Sc6PTe3Se2 (space group C2/m), neutral Te-on-Se antisite, 36-atom cell | BLYP | density of states within about 0.4 eV of the Fermi energy 0.500 states/eV per atom
CaSb2O4 (space group C2/m) | r2SCAN (remark: doubtful: it relaxed to a cell whose proportions differ from the given one's by over 8%) | arithmetic mean of the Voigt and Reuss shear moduli 22.22 GPa | isotropic Young's modulus in the Voigt–Reuss–Hill (VRH) scheme 53.10 GPa | ν_H 0.195 | speed of sound (longitudinal, polycrystalline) 3.453 km s⁻¹ | transverse elastic wave velocity in the polycrystal 2.126 km s⁻¹ | Debye temperature from elastic constants 272.8 K
Mg4ScZn5(101) surface (space group P4/mmm), 12.8 Å thin film | r2SCAN | avg. NN distance r_NN 2.794 Å | extent of the slab's atomic coordinates along the surface normal 11.92 Å | minimum nearest-neighbour distance 2.716 Å
CaPdAu (space group C2/m) | r²SCAN+D3(BJ) | density of states within about 0.4 eV of the Fermi energy 0.337 states/eV per atom
Mg9In4 (space group I4/m) | mBEEF | density of states within about 0.4 eV of the Fermi energy 0.372 states/eV per atom
vacancy-ordered double perovskite Rb2PdI6(111) surface, 12.8 Å thin film | PBEsol | ionization energy 5.36 eV
HfTi3Zr4O4 (space group P3m1) | PBEsol+U | density of states within about 0.4 eV of the Fermi energy 0.383 states/eV per atom
HfSnS2Se2 (space group P-3m1), Bi substituting for Sn, 1 in 4 | r²SCAN+rVV10 (remark: doubtful) | net spin magnetisation per cell 0.256 μ_B | highest spin moment of any atom 0.026 μ_B
Mg2GaGe (space group P21/m) | PBEsol | lowest optical-branch frequency at the BZ center (negative for an imaginary mode) 62.71 cm^-1
Ba3Pt4Sn4 (space group I-43m) | BEEF-vdW | E_form -0.73 eV atom⁻¹
MnCu2Ga(110) surface (space group Fm-3m), 4.1 Å thin film | SevenNet-l3i5 (machine-learned potential) | surface energy σ 1.10 J m-2
Ni3Sn-type Ti3In, substitutional tantalum impurity at the indium site, 1 out of 6 | PBEsol | density of states within about 0.4 eV of the Fermi energy 1.223 states/eV per atom
Ba2Sr8Mg (space group P4/mmm), neutral Ba vacancy, 33-atom cell, from the pure elements | PET-MAD-S 1.6 (machine-learned potential) | formation enthalpy 1.00 eV
FrMnBr3 (space group P63/mmc) | PBEsol (remark: not the ground state) | E_form -1.31 eV atom⁻¹
Ga3PAsSb (space group P21), substitutional tellurium impurity at the antimony site, 1 out of 8 | PET-OMat-S+D3(BJ) (machine-learned potential) | ΔE_sub -0.22 eV
ordered Mg2IrGe0.5Si0.5(11-20) surface (space group P-6m2), 6.3 Å thin film | PBEsol | calculated energy gap 0.00 eV
Hf2Zn2Ga(100) surface (space group Cmmm), 10.5 Å thin film | r2SCAN | calculated energy gap 0.00 eV
Zr6CuBi2 (space group P31m), substitutional antimony impurity at the bismuth site, 1 out of 6 | r2SCAN | lattice parameter a 7.806 Å | length of lattice vector c 3.803 Å | doped-site bond distance d_avg, averaged over the 9 nearest neighbours 3.021 Å | relative variation of the volume per atom -0.621 %
CsTlBr2 (space group R-3m), substitutional tellurium impurity at the bromine site, 1 out of 14 | SCAN+rVV10 (remark: doubtful: it includes the strain energy of another functional's geometry) | ΔE_sub 3.02 eV
Ti4MoC4 (space group I4/m) | PBEsol | density of states within about 0.2 eV of the Fermi energy 0.454 states/eV per atom | arithmetic mean of the Voigt and Reuss shear moduli 156.6 GPa | isotropic Young's modulus in the Voigt–Reuss–Hill (VRH) scheme 384.8 GPa | elastic constant C11 497.0 GPa | elastic constant C12 98.31 GPa | elastic constant C13 121.3 GPa
MgZn2WO6 (space group R3) | DD-r²SCANH | calculated largest eigenvalue gap in the neighborhood of the Fermi level 4.912 eV | calculated energy separation between the highest filled and lowest empty states 4.912 eV
Hf5Zr2C3N4 (space group Cm), substitutional oxygen impurity at the nitrogen site (site 3 of 4), 1 out of 12 | r2SCAN | lattice parameter a 5.631 Å | cell parameter along the b axis 3.252 Å | length of lattice vector c 18.67 Å | doped-site bond distance d_avg, averaged over the 6 nearest neighbours 2.387 Å | relative variation of the volume per atom 0.121 %
Zr2TiTe6 (space group C2/m), sheet, 2 layers | rVV10 | density of states within about 0.2 eV of the Fermi energy 0.353 states/eV per atom
HgMnF6 (space group R-3), neutral fluorine self-interstitial, 32-atom supercell | r²SCAN+rVV10 | calculated largest eigenvalue gap in the neighborhood of the Fermi level 1.425 eV | calculated energy separation between the highest filled and lowest empty states 1.267 eV
MnAlSi(110) surface (space group I4mm), 8.5 Å thin film | PBEsol+DMFT | calculated energy gap 0.00 eV
Ni5In3Sn2(110) surface (space group Cmcm), 7.9 Å thin film | PBEsol | E_vac − E_F 4.40 eV
ordered ZrPdCuGa0.5Al0.5 (space group P-4m2), substitutional indium impurity at the palladium site, with 25% indium | r2SCAN | density of states within about 0.4 eV of the Fermi energy 0.313 states/eV per atom
ZnSe, substitutional phosphorus impurity at the zinc site, 1 out of 16 | PBEsol | net spin magnetisation per cell 0.926 μ_B | highest spin moment of any atom 0.329 μ_B
Pd5SnSi (space group P4/mmm), substitutional aluminum impurity at the silicon site, 1 out of 4 | HSE06 | density of states within about 0.4 eV of the Fermi energy 0.175 states/eV per atom
rocksalt UAs, substitutional zirconium impurity at the uranium site, 1 out of 16 | rVV10 | density of states within about 0.4 eV of the Fermi energy 2.471 states/eV per atom | spin polarization near E_F 75.35 % | net spin magnetisation per cell 37.56 μ_B | highest spin moment of any atom 2.157 μ_B
ZrTe (space group P4/nmm), 2D sheet, N = 3 layers | r²SCAN+D3(BJ) | E_vac − E_F 3.61 eV
Cu2BSe3 (space group Cmc21) | PBEsol | E_form -0.13 eV atom⁻¹